At the transition-state theory on r²SCAN+rVV10 (no better than guessing on published processes) level, the initial uptake of bis(acetylacetonato)dioxomolybdenum after the inhibitor acetylacetone (enol) (100 Pa; a layer with a one-molecule gap in each cell wherever it stays) on bare Mo(110) versus amorphous Si3N4 with 4.3 NH2 and 4.3 NH per nm² (gas-phase precursor at a pressure of 10 Pa) (remark: this method missed its lab check on sticking probabilities; first steps on ideal surfaces, not a film's selectivity; one patch of a glass that a learned potential made; the slab has a lower form; this approach missed its lab check on selectivity; uptake on Mo(110) may be too high; uptake on Si3N4 may be too low) shows an orders of magnitude by which uptake on Mo(110) is faster than on Si3N4 at 150 °C of 1.2, an orders of magnitude by which uptake on Mo(110) is faster than on Si3N4 at 250 °C of 2.2 and an orders of magnitude by which uptake on Mo(110) is faster than on Si3N4 at 350 °C of 3.0.
According to PBEsol ΔSCF on r²SCAN+rVV10 geometries, a C atom (in CHF2; bonded to H and 2 F, and to Si of the surface) of reacted CF2 (turned into CHF2 (with H from the slab, on Si)) on hydrogen-passivated Si(100)-2×1 surface with a single H on every dimer atom (coverage = 0.85/nm2) (remark: other products may be lower) has a C 1s core ionization energy (relative to the vacuum level of the surface with no adsorbate, calibrated using one experimental peak) of 292.95 eV.
At the DFT (PBEsol) level, rhombohedral Bi2Ge3Te6 (space group R3m) (structure optimized with r2SCAN) (remark: without dispersion, so weakly bound layers or chains may lie too far apart; it has a gap, or nearly one, in some functional, so may be no metal) shows a ρλ along the a axis at constant λ of 117 ×10⁻¹⁶ Ω m², a (ρ₀λ)_c, constant mean free path of 187 ×10⁻¹⁶ Ω m² and a ratio λ/⟨σ⟩ of mean free path to direction-averaged conductivity (constant λ) of 134 ×10⁻¹⁶ Ω m².
At the CCSD(T)//ωB97X-D3(BJ) level, the gas-phase dissociation AlMe2Et → AlMeEt + CH3 (remark: not checked against measurements) shows a 0 K bond dissociation energy of 3.52 eV.
According to r²SCAN+rVV10, Zr in place of Hf at the 180° domain wall on (010) in polar orthorhombic (Pca21) Hf0.5Zr0.5O2 (with the tetragonal pattern reversed and the polar layers in register, which is locally Pbca, cations ordered in planes that alternate along c, charge 0, defect at (0, 0, 0) of the non-polar parent's cell, one defect per 53 Å² of wall) (remark: not checked against measurements) has an energy of attraction between the defect and the domain wall (negative if they repel) of 0.001 eV and an absolute energy difference between the two domains of 0.001 eV.
According to ωB97M-V//ωB97X-D3(BJ), the gas-phase ion-pair formation e⁻ + InMe2(SiCl3) → InMe(SiCl3)⁺ + CH3⁻ + e⁻ (remark: not checked against measurements) has an Eth (thermochemical, 0 K) of 8.97 eV.
According to HSE06 ΔSCF on r²SCAN+rVV10 geometries, a surface Al atom (bonded to 3 O, and to N of the adsorbate; 0.3 Å above the adsorbate-free surface's top heavy atom) beside intact adsorbed pyridine on bare, unpassivated (0001) surface of the α polymorph of Al2O3 (coverage = 0.73/nm2) (remark: its calibration, in a metal, may not carry over) has an Al 2p3/2 core ionization energy (relative to the vacuum level of the surface with no adsorbate, calibrated using one experimental peak) of 78.10 eV.
According to HISS + one-dimensional multiphonon theory with HSE06 coupling, a Ga substitutional on Si (Ga_Si) in beta-silicon nitride (net magnetization 1 μB (q = 0), 0 μB (q = -1)) (remark: from an extrapolated curve; near or past the s-wave limit, so it only shows fast capture; such values missed their lab check badly, and real capture can be far faster) has a σp(T = 300 K) for direct multiphonon capture of a hole at a defect of charge -1 of 2.1e-13 cm².
According to DFT (PBEsol), the band of the skeletal bend at Ge bonded to three Ge and N (mixed with the torsion of CH3 bonded to N; motion of the slab's own bonds; one mode per cell) at the reacting site after the step Ge-H* + SiMe3(NMe2) → Ge-NMe2* + SiHMe3 on H-passivated Ge(100)-2×1 surface made up of H–Ge–Ge–H dimers (1.3 nm² surface cell) (remark: not checked against measurements; the product may have lower forms) has an infrared intensity I⊥ (per cell, field perpendicular to the surface plane) of 0.0 km/mol.
According to r²SCAN+rVV10, an adsorbed silver cluster of 4 atoms on clean distorted cubic TaN(100) (lowest total energy among the structures sampled, no cluster-surface reaction) (remark: this method missed its lab check; the slab's magnetism may be an artefact; a soft, vacancy-free slab, unlike the real crystal) has a binding energy per atom relative to isolated adatoms (positive = bound) of 0.40 eV, an energy cost of splitting off one atom as an isolated adatom of 0.76 eV, a formation energy per atom relative to the bulk metal of 0.76 eV, a binding energy per atom relative to free atoms (positive = bound) of 2.41 eV and an energy to split into supported clusters of 2 and 2 atoms of 0.88 eV.
According to LAK on r²SCAN geometries, a Ga atom (bonded to 4 O; to 5 O without the defect; 2.19 Å from the defect) at an O vacancy holding two H (charge +2; as one H on metal and a hydroxyl; the missing O was bonded to 1 In, 2 Ga and 1 Zn; nearest metals Ga at 1.7 Å, Ga at 2.2 Å, In at 2.4 Å, Zn at 2.5 Å and Zn at 3.6 Å) in a-InGaZnO (In:Ga:Zn = 1:2:1) (remark: such values missed their lab check; a learned potential made the glass; the sign means little, as η is near 1) has a C_Q(⁷¹Ga) of 18.6 MHz.
According to r2SCAN meta-GGA, an O atom (of a hydroxyl; neighbours Ga at 2.05 Å (which has 6 O), In at 2.26 Å (5 O), In at 2.54 Å (5 O); H at 0.984 Å; 0.98 Å from the defect) at interstitial H (charge +1; as a hydroxyl; nearest metals Ga at 2.4 Å, In at 2.6 Å, Zn at 2.6 Å, Ga at 2.8 Å and In at 3.1 Å) in amorphous In-Ga-Zn oxide (In:Ga:Zn = 3:2:1) (remark: not checked against measurements; a learned potential made the glass; without the cell's charged background, about 0.2 eV higher per unit of positive charge; with the core hole its sign may differ) has an O 1s XPS binding energy shift (initial-state approximation) referenced to the mean of all O sites in the defect-free film of 0.61 eV and an initial-state chemical shift of the O 1s XPS binding energy from the same atom's defect-free value of 0.99 eV.
According to r²SCAN ΔSCF on r²SCAN+rVV10 geometries, a surface Hf atom (bonded to 6 O, and to I of the adsorbate; 1.9 Å below the adsorbate-free surface's top heavy atom; one of 2 alike) beside the adsorbed product of the step O-H* + HfI4 → O-HfI3* + HI on hydroxylated monoclinic HfO2 (-111) facet with 2.3 terminal OH and 2.3 μ-OH groups per nm² (coverage = 0.76/nm2) (remark: its lab check passed, but had no case like this; its calibration, in a metal, may not carry over; the product may have lower forms; less sure for a transition metal in a compound) has a Hf 4f7/2 core ionization energy (relative to the vacuum level of the surface with no adsorbate, calibrated using one experimental peak) of 21.36 eV.
According to rev-vdW-DF2//r²SCAN+rVV10, the reaction Ni* + 2 Cl* + H2O(g) → Ni vacancy + NiCl(OH)(g) + HCl(g) at a top Ni atom (originally bonded to 5 Cl) on NiCl2(10-14) (1.44 nm² cell) (remark: r2SCAN+rVV10 missed its lab check on which materials etch) has a net reaction energy per atom removed of 3.46 eV.
According to PBEsol on HSE06 geometries, a C substitutional on O adjacent to a C substitutional on O (C_O–C_O) in monoclinic gallium(III) oxide (charge -1, spin 1/2, on the O site with 3 Ga at a mean 1.87 Å and the O site with 3 Ga at a mean 1.87 Å, about C2h symmetry, nucleus: Ga with 5 O at 1.96 to 2.25 Å and 1 C at 1.99 Å, 1.99 Å from the atom with the most spin, mean of 2 alike) (remark: the isotropic part lacks core polarization) has a gallium-69 contact hyperfine constant of -79.5 MHz and a dipolar hyperfine coupling T(⁶⁹Ga) (A∥ = A_iso + 2T) of 1.40 MHz.
According to HSE06 hybrid DFT, a Nb substitutional on Si (Nb_Si) in low quartz (silica) (net magnetization 0 μB (q = +1), 1 μB (q = 0)) (remark: such values missed their lab check) has a reorganisation energy λ for q = +1, starting at the q = 0 equilibrium geometry of 1.51 eV, a Huang-Rhys parameter for charge state +1, from the relaxed geometry of charge state 0 of 41, a 1D effective phonon energy ħΩ, charge +1, +1/0 CCD of 31 meV, a reorganisation energy λ for q = 0, starting at the q = +1 equilibrium geometry of 1.39 eV, a Huang-Rhys parameter for charge state 0, from the relaxed geometry of charge state +1 of 35 and a 1D effective phonon energy ħΩ, charge 0, +1/0 CCD of 33 meV.
According to harmonic transition-state theory on optB88-vdW//rev-vdW-DF2, the reaction Ni(tmeda)Cl2* + SiCl3* → Ni(tmeda)Cl* + SiCl4* on Si-terminated NiSi2(111) (tmeda: tetramethylethylenediamine) (remark: the same calculation in rev-vdW-DF2 missed its lab check on barriers; close to its periodic image, so may depend on the cell's size; the path may rise further; only an estimate, as no saddle converged) has a common logarithm of the rate constant of the forward reaction in s⁻¹ per site, at 200 °C and unit coverages of 6.5, a common logarithm of the rate constant of the forward reaction in s⁻¹ per site, at 300 °C and unit coverages of 7.5, a common logarithm of the rate constant of the forward reaction in s⁻¹ per site, at 400 °C and unit coverages of 8.2 and a log10 of the backward rate constant in site⁻¹ s⁻¹ at 300 °C and unit coverages of 2.5.
At the ωB97X-D3(BJ) level, gaseous MoCl4(OMe)⁻ (triplet, anion of: tetrachloro(methoxo)molybdenum) shows a maximum Cl–Mo–O valence angle of 118 °.
According to PBE0-D3(BJ)/SMD//B3LYP-D4, the aqueous cleavage of the Ge-O bond of GeCl2(OH)-OGeH3 (a cluster model of GeO2) by acid hydrolysis with H3O⁺ (3 further explicit waters, etchant at 1 mol/L, associative path) (remark: this method missed its lab check; the change with temperature is unreliable) has a common logarithm of the transition-state theory (TST) rate per bond per second in 1 molar etchant at 80 °C of 2.5 and a common logarithm of the transition-state theory (TST) rate per bond per second in 1 molar etchant at 160 °C of 2.4.
At the RPBE ΔSCF on r²SCAN+rVV10 geometries level, an O atom (in OH; bonded to H, and to Al and 2 Ru of the surface; one of 2 alike) of reacted H2O2 (split into 2 × OH (on Al and Ru)) on pristine RuAl(110) (coverage = 1.00/nm2) (remark: its lab check passed, but had no case like this; other products may be lower) shows an O 1s core-level binding energy (CLBE, Fermi-level reference, aligned to one measured peak) of 532.22 eV.
At the rev-vdW-DF2 on r²SCAN+rVV10 geometries level, single Mo atom on unsupported graphene with a six-carbon pore, one hexagon in size, whose 6 pore-edge atoms are substituted by O (remark: the same calculation in r2SCAN+rVV10 missed its lab check) shows an E_bind at the most favourable binding site, free-atom reference, positive when bound of 2.47 eV, a transition-state energy relative to the isolated atom, for passage through the sheet of -0.25 eV, an energy at the most stable site relative to an adatom on the pristine sheet of -2.11 eV and a ΔETS for passing through the sheet (ref. adatom on pristine sheet) of 0.11 eV.
According to r2SCAN meta-GGA, an Ag substitutional on Sn (Ag_Sn) in rutile tin dioxide (net charge +1 e) (remark: such values missed their lab check) has an oxygen 1s initial-state chemical shift in binding energy, referenced to the perfect lattice and averaged over the 2 atoms in the lower-valued of 2 distinct sets lying 2.0 Å from the centre of the defect of 1.02 eV, an oxygen 1s initial-state chemical shift in binding energy, referenced to the perfect lattice and averaged over the 4 atoms in the higher-valued of 2 distinct sets lying 2.0 Å from the centre of the defect of 1.10 eV, an initial-state O 1s core-level shift (CLS) in binding energy vs. pristine bulk, mean over 4 atoms 3.6 Å from the defect centre of 0.31 eV and an initial-state O 1s core-level shift (CLS) in binding energy vs. pristine bulk, mean over 2 atoms 4.6 Å from the defect centre of 0.43 eV.
According to rev-vdW-DF2 on r²SCAN+rVV10 geometries, the reaction B-O + HF → B-F + H-O of one molecule with one B-O bond in borophosphosilicate glass (BPSG) with 3 B and 2 P atoms per 14 Si atoms (Si28B6P4O75 cell) (for one 1.37 Å B–O bond chosen for a low-energy transition state, attacked B bonded to 3 O, leaving O bonded to 1 B and 1 Si with a bond angle of 127°) (remark: barely checked against measurements; the glass is a bond-switching model; probably about 0.2 eV too low, to judge by coupled cluster on molecules) has a transition state energy ETS (referenced to the free gas and pristine glass) of 0.58 eV and a barrier height from the molecule's lowest-energy configuration adjacent to the bond of 0.97 eV.
According to HSE06 on r²SCAN+rVV10 geometries, antipolar orthorhombic (Pbca) ZrO2 with Y on 12.5% of the cation sites and compensating vacancies on 3.12% of the O sites, with the dopants filling adjacent cation planes in turn, normal to the polar phase's b axis (stress-free, Zr28Y4O62 cell) (remark: not checked against measurements) has a calculated Eg (counting any defect levels) of 5.26 eV.